Calculations on a Si dangling bond with N_3 back-bonding and an added F, near the Si3N4/Al0.25Ga0.75N interface on the polar faces (5.1 Å deep in a-Si3N4 on N-face Al0.25Ga0.75N (000-1), interface 2) with r2SCAN (remark: one site in one model; the site was built around H, so may be tight; a lower structure may be missing; not checked against measurements) yield an Eb (>0 bound) vs. interstitial F at 4.7 Å in a-Si3N4, EF = E_VBM(Al0.25Ga0.75N) of 3.66 eV, a fluorine binding energy relative to the interstitial 4.7 Å inside amorphous Si3N4, with the Fermi level at the middle of the Al0.25Ga0.75N band gap (positive if bound) of 3.43 eV and a F dissociation energy to an interstitial site 4.7 Å into a-Si3N4, EF at the Al0.25Ga0.75N CBM (positive if bound) of 1.73 eV.